Within DFT (PBEsol), a (110)-oriented GaTaO$_{4}$ surface [C2/m, monoclinic] (3.6 Å film) is found to have a conduction band minimum below the vacuum level of 3.72 eV. Within DFT (r2SCAN), La$_{5}$Ta$_{2}$O$_{12}$ [C2/m, monoclinic] is found to have a ρ of 6.998 g/cm3, an average nearest-neighbor distance of 2.204 Å, a lattice parameter along the a axis of 13.00 Å, a lattice constant b of 6.098 Å, a unit-cell parameter c of 7.827 Å and a β angle of the conventional unit cell of 107.3 deg. Within SevenNet-l3i5 (machine-learned potential), a tungsten-for-iron substitution in tetrataenite (NiFe) (1 in 16) is found to have a substitution energy of -0.35 eV. Within DFT (r2SCAN), a neutral oxygen vacancy (site 2 of 5) in Lu$_{2}$AlNbO$_{7}$ [Cm, monoclinic] (33-atom cell, from the pure elements) is found to have a formation energy E$_{f}$ of 6.78 eV.